| Compound | Symmetry | Case | Method | Remark | Substitution energy [eV] |
|---|---|---|---|---|---|
| CdHgTe2 | P3m1, No. 156 | aluminum dopant on a cadmium site (Al_{Cd}) (site 3 of 3), substitution level 1/9 | r2SCAN | doubtful | 0.5 |